Simulation summary

MgGeN<sub>2</sub> (#156), at 4 GPa by GGA-PBEsol → unit-cell edge length a 3.180 angstrom, c-axis length 5.321 angstrom, ρ<sub>calc</sub> 4.452 g/cm³, mean distance to the closest neighbouring atom 1.863 angstrom, maximum first-shell N–neighbour separation r<sub>max</sub> 2.117 angstrom, volumetric strain -2.664 % [experiment: MgGeN2 (Pna21) at ambient pressure: density 4.41 g/cm³ (X-ray density, X-ray powder diffraction)]
GeBiSbS<sub>4</sub> (#119) by MACE-MPA-0 (machine-learned potential) → volume per atom 24.1 Å^3/atom